| compound | symmetry | system | theory | remark | result |
|---|---|---|---|---|---|
| cubic Y2O3 | Ia-3 | N_O, spin magnetic moments of 0 and 1 μB in charge states +1 and 0, respectively | r²SCAN | one charge is never the lowest (negative U); the spin is unsure; one vibration describes it poorly; from an extrapolated curve; such values missed their lab check | Huang–Rhys factor S for relaxation in charge state +1 from the geometry of charge state 0 20 |
| monoclinic HfO2 | P21/c | Sr on Hf's site next to W on Hf's site, in its lowest form at each charge | r²SCAN | the supercell may bias an open shell's anisotropy; not checked against measurements | lowest eigenvalue of the elastic dipole tensor in charge state -2, with the Fermi level at the VBM (positive for lattice expansion) 11.8 eV; middle of the three eigenvalues of the elastic dipole P, charge state q = -2, Fermi level pinned at the VBM, P > 0 for expansion 13.3 eV; P1 in the -2 charge state for EF = Ev (elastic dipole principal values ordered P1 ≥ P2 ≥ P3, positive for dilatation of the crystal) 24.0 eV |
| α-cristobalite SiO2(101) at a single-silanol coverage of 4.9 groups/nm² | - | etch step (*NH)Si(CH3)3 + HF(g) → *NH2 + SiF(CH3)3(g) (HF breaking the last Si-N back bond), simulation cell of 1.63 nm² | r²SCAN+rVV10 | the saddle covers only a later part of the step | outward dipole moment of the cell at the TS relative to the unreacted surface -0.15 e Å |
| amorphous Ga-Zn mixed oxide with a molar Ga-to-Zn ratio of 2:1 | - | Ga atom (with a share of the trapped electrons; neighbours O at 1.86, 1.88 and 2.03 Å; nearest metal Ga at 2.39 Å; 1.89 Å from the defect) at an O vacancy (charge 0; the missing O was bonded to 3 Ga; nearest metals Ga at 1.4 Å, Ga at 1.9 Å, Ga at 2.7 Å, Zn at 3.2 Å and Ga at 3.5 Å) | HSE06 on r²SCAN geometries | such values missed their lab check; a learned potential made the glass; the sign means little, as η is near 1 | nuclear quadrupole coupling constant C_Q of ⁷¹Ga -32.5 MHz; electric-field-gradient (EFG) asymmetry η 0.95 |